We ran transition-state theory on rev-vdW-DF2//r2SCAN+rVV10 (no better than guessing on published processes) on the initial uptake of (benzene)(1,3-cyclohexadiene)ruthenium after the inhibitor butanethiol (100 Pa; a layer with a one-molecule gap in each cell wherever it stays) on clean TiN(100) versus NH2/NH-terminated amorphous Si3N4 (4.3 and 4.3 nm⁻², respectively) (precursor at 10 Pa) (remark: this method missed its lab check on sticking probabilities; first steps on ideal surfaces, not a film's selectivity; one patch of a glass that a learned potential made; the limits are for a further step that takes 1 s or no time; the slab has a lower form; this approach missed its lab check on selectivity; uptake on Si3N4 may be too low; uptake on TiN(100) is rough) and found that its lower limit of log10 of the uptake rate on TiN(100) over that on Si3N4 (150 °C) is -35.4, its lower limit of log10 of the uptake rate on TiN(100) over that on Si3N4 (250 °C) is -28.7, its lower limit of log10 of the uptake rate on TiN(100) over that on Si3N4 (350 °C) is -24.1, its upper limit of log10 of the uptake rate on TiN(100) over that on Si3N4 (150 °C) is -29.6, its upper limit of log10 of the uptake rate on TiN(100) over that on Si3N4 (250 °C) is -21.2 and its upper limit of log10 of the uptake rate on TiN(100) over that on Si3N4 (350 °C) is -16.7.
When Co diffusion by exchange with a vacancy in MoN in Pnma (on Mo's site, paired with a vacancy of Mo, axes b < c < a) is calculated with optB86b-vdW on r2SCAN geometries (remark: the same calculation in r2SCAN missed its lab check; the perfect host can distort, which makes this less sure), the activation energy of diffusion at a fixed vacancy concentration is 2.27 eV.
We ran transition-state theory on r2SCAN-D4//PBE0-D3(BJ) on the gas-phase reaction SiH3(NiPr2) + NH3 → SiH2(NH2)(NiPr2) + H2 (remark: not checked against measurements; the barrier from the reactants' complex may be much higher) and found that its log10 of the rate per molecule in s⁻¹ under 100 Pa of the co-reactant (200 °C) is -13.6, its log10 of the rate per molecule in s⁻¹ under 100 Pa of the co-reactant (300 °C) is -10.9 and its log10 of the rate per molecule in s⁻¹ under 100 Pa of the co-reactant (400 °C) is -9.0.
We ran HSE06 on r2SCAN geometries on an In atom (with a share of the trapped electrons; neighbours O at 2.15, 2.17, 2.24 and 2.28 Å; nearest metal In at 3.05 Å; 2.03 Å from the defect) at an O vacancy (charge 0; the missing O was bonded to 4 In; nearest metals In at 2.0 Å, In at 2.0 Å, In at 2.5 Å, In at 3.0 Å and Zn at 3.4 Å) in amorphous oxide with a metal composition of In:Ga:Zn = 10:1:1 (remark: such values missed their lab check, which had only other elements; a learned potential made the glass; it may ionize in a larger cell) and found that its quadrupole coupling C_Q of ¹¹⁵In is -165 MHz and its field-gradient asymmetry η is 0.53.
When a Cl atom (in Cl2In; bonded to In) of reacted InCl3 (split into Cl2In (on Ir) and Cl (on Ir)) on bare Ir(111) (coverage 0.98 per nm²) is calculated with RPBE ΔSCF on r2SCAN+rVV10 geometries (remark: not checked against measurements; other products may be lower; a charge-transfer final state, so the main line may lie higher), the core-level Cl 2p3/2 binding-energy shift (relative to Cl bonded to In in gaseous InCl3, after adding the adsorbate-free surface's work function) is -2.54 eV.
We ran r2SCAN ΔSCF on r2SCAN+rVV10 geometries on a Si atom (bonded to 3 O of the surface) of reacted SiF2 (split into Si (on O) and 2 × F (on Al)) on pristine (0001) facet of α-phase Al2O3 (coverage 0.73 per nm²) (remark: not checked against measurements; other products may be lower) and found that its core-level Si 2p3/2 binding-energy shift (relative to Si bonded to 2 F in gaseous SiF2) is -3.75 eV, its initial-state part of the Si 2p3/2 shift (relative to Si bonded to 2 F in gaseous SiF2) is -1.60 eV and its final-state (screening) part of the Si 2p3/2 shift (relative to Si bonded to 2 F in gaseous SiF2) is -2.15 eV.
When scission of chemisorbed Mo(CO) into adsorbed Mo and adsorbed CO on Si-terminated Mo5Si3(110) is calculated with RPBE//rev-vdW-DF2, the activation barrier from the adsorbed reactant is 1.33 eV.
We ran PBE0-D3(BJ) on the gas-phase reaction ZrMe4 + H2S → ZrMe3(SH) + CH4 and found that its magnitude of the transition state's imaginary frequency is 599 cm-1, its S-H distance in the transition state (breaking bond) is 1.517 Å, its Zr-C distance in the transition state (breaking bond) is 2.341 Å, its C-H distance in the transition state (forming bond) is 1.617 Å and its Zr-S distance in the transition state (forming bond) is 2.838 Å.
When the 180° (010) wall between ferroelectric domains of Pca21 orthorhombic ZrO2 (with the tetragonal pattern kept and the polar layers shifted by half a cell, strained across the polar axis by 0% along a and -3% along b) is calculated with HSE06 on r2SCAN+rVV10 geometries (remark: not checked against measurements), the calculated band gap (of a single domain, on the supercell's k-mesh) is 5.45 eV, the calculated band gap (with the walls, on the supercell's k-mesh) is 5.38 eV, the valence band edge relative to a single domain's is 0.09 eV and the conduction band edge relative to a single domain's is 0.02 eV.
When wurtzite GaN alloyed with In at 25% of the cation sites (stress-free, one quasi-random Ga36In12N48 cell, uniform polarization reversal through the layered hexagonal structure) is calculated with DFT (PBEsol) (remark: the same calculation in r2SCAN+rVV10 missed its lab check; real films switch at far lower fields), the intrinsic coercive field from the path's steepest slope (forward) is 36.6 MV/cm and the intrinsic coercive field from the path's steepest slope (backward) is 36.1 MV/cm.
We ran ωB97M-V/C-PCM//B3LYP-D4 with no outer waters and a literature proton hydration energy on the H⁺-consuming complexation of aqueous [Hf(OH)4(H2O)2] by HSO3⁻ yielding [Hf(SO3)(OH)2(H2O)3] and H2O (ligand, in any protonation state: sulfite) (remark: not checked against measurements, and ωB97M-V/SMD's mean absolute error on binding constants is 8.1 log units) and found that its log10 of the equilibrium constant at 25 °C is 9.1.
When the reaction C2H5S* → C2H5* + S* at a full inhibitor layer of diethyl sulfide (bound by Et2S → C2H5S* + C2H5*; 2.6 per nm²) on bare Mo(110) (1.54 nm² cell) is calculated with r2SCAN+rVV10 (remark: this method missed its lab check on layers' densities and losses; other bonds change too; the products may lie far above their lowest places; the reference surface relaxed to a lower form), the reaction energy (to the adsorbed products) is -0.54 eV.
We ran HSE06 on r2SCAN geometries on an O atom (neighbours Zn at 1.81 Å (which has 3 O), Ga at 1.84 Å (4 O), In at 2.07 Å (4 O); 2.31 Å from the defect) at an O vacancy (charge +2; the missing O was bonded to 2 In and 2 Zn; nearest metals In at 2.4 Å, Zn at 2.4 Å, Zn at 2.5 Å, In at 2.7 Å and Ga at 3.4 Å) in amorphous InGaZnO4 of low density (5.24 g/cm³) (remark: such values missed their lab check; a learned potential made the glass) and found that its quadrupole coupling C_Q of ¹⁷O is 6.39 MHz and its field-gradient asymmetry η is 0.14.
When the Σ11 [1-10](332) symmetrical tilt grain boundary in fcc gold is calculated with r2SCAN meta-GGA (remark: not checked against measurements), the work of separation to the crystal's plain, relaxed faces is 1.52 J/m² and the work of cleaving the perfect crystal on the boundary's planes is 1.85 J/m².
We ran r2SCAN+rVV10 on the reaction O-H* + Hf(NEtMe)4 → O-Hf(NEtMe)3* + HNEtMe (Hf(NEtMe)4 = tetrakis(ethylmethylamido)hafnium) at a full inhibitor layer of (dimethylamino)trimethylsilane (bound by SiMe3(NMe2) + H* → SiC3H9* + C2H7N; 2.5 per nm²) on amorphous HfO2 with 6.7 OH/nm² (1.19 nm² cell) (remark: not checked against measurements; a surface atom is drawn up, over an unknown barrier; one patch of a glass that a learned potential made; other bonds change too) and found that its reaction energy (from the separated reactants to the separated products) is 0.68 eV.
When the gas-phase reaction CF3CHO → CF3CO + H is calculated with a collision-limit estimate on CCSD(T)//PBE0-D3(BJ) with Lindemann falloff (remark: not checked against measurements), the log10 of an upper bound on the rate constant in s⁻¹ (300 °C, in 100 Pa of N2) is -18.3.
When an O atom (neighbours Ga at 1.90 Å (which has 5 O), Ga at 1.97 Å (3 O), Ga at 2.17 Å (5 O); 3.02 Å from the defect) at interstitial H (charge -1; as H on metal; nearest metals Ga at 1.5 Å, Ga at 2.3 Å, Ga at 3.0 Å, Ga at 3.4 Å and Ga at 3.5 Å) in amorphous Ga2O3 is calculated with LAK ΔSCF on r2SCAN geometries (remark: not checked against measurements; a learned potential made the glass; usually not the lowest form at this charge; includes a lasting rearrangement of the glass; without the cell's charged background, about 0.2 eV higher per unit of positive charge), the core-level O 1s binding-energy shift (relative to its element's mean in the defect-free film) is -0.32 eV.
We ran HSE06 (partly with r2SCAN force constants) + T-matrix and Boltzmann transport on a H_C center in 3C-SiC in F-43m (neutral, 1 unpaired electron, H relaxed off the site, 1e20 defects/cm³, 300 K, relaxation-time approximation) (remark: the same calculation in r2SCAN missed its lab check; leaves out scattering by the defect's spin or reorientation; may not be converged in the phonon mesh; from a small supercell, whose images affect the defect strongly) and found that its phonon frequency (below which 50% of the heat is carried) is 1.9 THz and its phonon mean free path (below which 50% of the heat is carried) is 2800 nm.
When gaseous HfMe(NMe2)2⁺ (singlet, cation of: bis(dimethylamido)(methyl)hafnium) is calculated with ωB97X-D3(BJ), the Hf-C distance (center to ligand) is 2.188 Å, the Hf-N distance (center to ligand) is 1.968 Å, the smallest C-Hf-N angle is 109 degrees, the largest C-Hf-N angle is 110 degrees and the N-Hf-N angle is 112 degrees.
When H_i in a-In-Ga-O (In:Ga = 2:1) (180-atom sample no. 3, Fermi level at the conduction band minimum, against ½H2) is calculated with r2SCAN meta-GGA (remark: a learned potential made the glass; the activation energy is too high, to judge by measurements), the lowest formation energy plus long-range migration barrier (charge +1) is -0.02 eV.
When a Pd_Sn center in cassiterite (SnO2) (charge 0, atom: Sn with 6 O at 2.05 to 2.07 Å, 3.2 Å from the defect) is calculated with HSE06 ΔSCF on r2SCAN geometries (remark: such values missed their lab check, which had only other elements), the core-level Sn 3d binding-energy shift (relative to the perfect crystal) is -0.08 eV.
We ran PBEsol on HSE06 geometries on Si on In's site next to interstitial O in bixbyite In2O3 in Ia-3 (charge +2, spin 1/2, on the In site with 6 O at a mean 2.19 Å, about C1 symmetry, nucleus: In with 6 O at 2.07 to 2.49 Å, 3.09 Å from the atom with the most spin) (remark: the isotropic part lacks core polarization) and found that its isotropic ¹¹⁵In hyperfine coupling a is -7.30 MHz and its axial ¹¹⁵In hyperfine coupling b (A∥ = a + 2b) is 2.84 MHz.
When AlNi in Pm-3m (in hydrostatic tension) is calculated with r2SCAN meta-GGA, the volume change (at 0.8% mean linear strain) is 2.4 %, the volume change (at 2% mean linear strain) is 6.1 %, the volume change (at 4% mean linear strain) is 12.5 %, the volume change (at 6% mean linear strain) is 19.1 % and the volume change (at 8% mean linear strain) is 26.0 %.
We ran r2SCAN meta-GGA on charge-compensated Al-doped tetragonal HfO2 (P42/nmc) with Al on 6.25% of cation sites and vacancies on 1.56% of O sites (clamped to the polar phase's (111) plane at -1% biaxial strain, in its own lowest orientation, one quasi-random Hf30Al2O63 cell) (remark: the same calculation in r2SCAN+rVV10 missed its lab check; the tetragonal cell is distorted, and is tetragonal only on average) and found that its mean static permittivity (at fixed strain) is 26.9, its static permittivity normal to the film (at fixed strain, with its fourfold axis at about 55° to the film's normal) is 28.0, its lowest principal static permittivity (at fixed strain) is 19.8, its middle principal static permittivity (at fixed strain) is 27.5 and its highest principal static permittivity (at fixed strain) is 33.3.